Calculations on Tc2Al5 in C2/m with r²SCAN yield a net moment of 0.00 μB per atom.

With r²SCAN, we obtain for perovskite InLaO3 a net moment of 0.00 μB per atom.

With r2SCAN+U, we obtain for Ba2BiMnO6 in Fm-3m a net moment of 0.00 μB per atom.

Calculations on Li2Tl in R-3m with r²SCAN yield a net moment of 0.00 μB per atom.

Calculations on FeTa2 in I4/mcm, no. 140 with r²SCAN yield a net moment of 0.00 μB per atom.

Experimentally, Fe2O3 (γ (maghemite)) has a saturation moment per atom of 0.478 μB (0 K). Calculations on bixbyite-type Fe2O3 with r2SCAN+U yield a net moment of 0.00 μB per atom.

With GGA-PBE, we obtain for Al2PbO4 in P1, no. 1 a net moment of 0.00 μB per atom.

With r2SCAN+rVV10, we obtain for La2NaCsO4 in P-1, no. 2 a net moment of 0.00 μB per atom.

Calculations on Fe3Ti3SiAs2 in P-62m, no. 189 with GGA-PBE yield a net moment of 0.00 μB per atom.

With r²SCAN, we obtain for Rh2LaB3 in P6/mmm, no. 191 a net moment of 0.00 μB per atom.

Calculations on Ga2MgSiN4 in Cmc2_1, no. 36 with GGA-PBE yield a net moment of 0.00 μB per atom.

With r²SCAN, we obtain for Na4Ba2O(PO4)2 in I4/mmm a net moment of 0.00 μB per atom.

With GGA-PBE, we obtain for LiY2B6 in P4/mbm a net moment of 0.00 μB per atom.

With r²SCAN, we obtain for BeB2O4 in Cmc2_1, no. 36 a net moment of 0.00 μB per atom.

Calculations on Cs2At5Cl in P2_1/m, no. 11 with r2SCAN+rVV10 yield a net moment of 0.00 μB per atom.

Calculations on K2O3(ClO4) in Cmcm with r²SCAN (remark: the magnetic order is undecided) yield a net moment of 0.10 μB per atom.

Calculations on cubic CaCsBr3 with r2SCAN+rVV10 yield a net moment of 0.00 μB per atom.

With r2SCAN+U+rVV10, we obtain for FeNaCl4 in P2_1/c, no. 14 a net moment of 0.00 μB per atom.

With r²SCAN, we obtain for Re2MgSr4O12 in R-3m, no. 166 a net moment of 0.00 μB per atom.

Calculations on Sn5Ca6Si7O30 in P-1, no. 2 with r2SCANh yield a net moment of 0.00 μB per atom.

Calculations on Ti5Te3 in P63/mcm with GGA-PBE yield a net moment of 0.00 μB per atom.

Calculations on CuMn3V4 in Im-3m, no. 229 with r²SCAN yield a net moment of 0.13 μB per atom.

Calculations on BeCu2Br4 in I-42m, no. 121 with r²SCAN yield a net moment of 0.00 μB per atom.

Calculations on Ca2SrN2 in C2/c, no. 15 with r²SCAN yield a net moment of 0.00 μB per atom.